DFT results

Q: What does DFT-r2SCAN give for a (1 1 0)-oriented surface of CoRu$_3$V$_4$ in P4/mmm, no. 123 (8.4 Å thick) (remark: doubtful)?
A: The density of states within about 0.2 eV of the Fermi level is 0.802 states/eV per atom, the spin polarisation near the Fermi level is 7.87 % and the largest spin moment on one atom is 1.631 μB.

Task: estimate the vdW-DF2 result for the (110) surface of Ca2La3Ir2 in C2/m (11.2 Å film).
Answer: density of states within about 0.2 eV of the Fermi level 0.866 states/eV per atom